Simulation summary

r2SCAN with hybrid band edges gives the a-Zr$_{0.6}$Al$_{0.4}$O$_{1.31}$N$_{0.33}$–GaN interface (remark: a learned potential made the glass; this method failed a lab check: barrier for electrons) an electron barrier of 1.418 eV.
r2SCAN+rVV10 with HSE06 band edges predicts that 1L-PtTe$_{2}$ contacted by ZrSiS (remark: this method failed a lab check: a barrier's change between two contacts, against spectra) has an electron barrier of 0.851 eV and a hole barrier of -0.20 eV.